When HfTi$_6$N$_7$ [#12] is calculated with r2SCAN, the lattice constant a is 13.25 Å, the lattice constant b is 3.030 Å, the lattice constant c is 7.428 Å, the density is 6.781 g/cm³, the mean distance to the nearest neighbour is 2.109 Å and the β of the conventional cell is 112.2 °.
We ran PBE on WAlN$_2$ [#156] (-1.5% biaxial strain in the (0001) plane) and found that its lattice constant a is 2.952 Å, its lattice constant c is 5.850 Å, its density is 8.982 g/cm³, its mean distance to the nearest neighbour is 1.898 Å, its shortest distance from Al to its first shell of neighbours is 1.838 Å and its longest distance from Al to its first shell of neighbours is 1.877 Å.